Computed values

## RhPt2Pd8(001) (C2/m, no. 12), 5.9-Å-thick slab
SOGGA results
remark: doubtful: it includes the strain energy of another functional's geometry
surface energy σ: 2.35 J m⁻²

## Rb2CrF5 (P4/mmm, no. 123), neutral V_F defect (5-fold site), 32-atom simulation cell
r²SCAN results
net spin magnetic moment per cell: 1 μ_B
maximum site-projected spin moment: 3.069 μ_B